Simulation summary

| formula | symmetry | method | Fermi-level DOS including spin-orbit effects [per eV per atom] | atomization energy per atom with SOC [eV/atom] |
|---|---|---|---|---|
| tetragonal NiRuRhPt | I4̄m2 | DFT-r2SCAN | 0.98 | 5.27 |